DFT results

crystal & method & remark & result \\
\hline
amorphous Sb41Te47S12 & r²SCAN with HSE06's shift & a learned potential made the glass; this method failed a lab check: Tauc gap, between like materials & calculated Tauc gap 0.805 eV \\
amorphous Zr94Sc6 oxide & r²SCAN with HSE06's shift & a learned potential made the glass & calculated Tauc gap 5.06 eV; refractive index at 633 nm 2.193 \\
amorphous Si27Ta27Zr24Ti22 oxide & r²SCAN & a learned potential made the glass & static dielectric constant 13.8 \\
glassy Ge22Sb22Se34Te22 & r²SCAN+rVV10 & a learned potential made the glass & density 5.227 g/cm³; Young's modulus 20.6 GPa; mean coordination 2.74; mean bond length 2.644 Å; formation energy -0.0864 eV/atom \\